Calculated properties

## α-cristobalite SiO2(101) with a single-silanol density of 4.9 nm⁻², band of the Si-O stretch of OH bonded to Si (mixed with the bend of OH bonded to Si; motion of the slab's own bonds; the higher in wavenumber of 2 such; 5 modes per cell) at the reacting site before the step B-O-H* + HfCl4 → B-O-HfCl3* + HCl (earlier: BCl3 binds at O-H and loses Cl as HCl, then H2O replaces the grafted group's Cl with OH, releasing HCl (twice)), computational cell 1.6 nm² in area
rev-vdW-DF2 results
remark: not checked against measurements
infrared intensity (per cell, field normal to the surface): 350 km/mol

## (NH2 + H)/Si(100)-(2×1) with one pair on every dimer and all pairs oriented alike along the row, band of the antisymmetric N-H stretch of NH2 bonded to Si (4 modes per cell), computational cell 1.2 nm² in area
r²SCAN+rVV10 results
remark: not checked against measurements
infrared intensity (per cell, field normal to the surface): 3.8 km/mol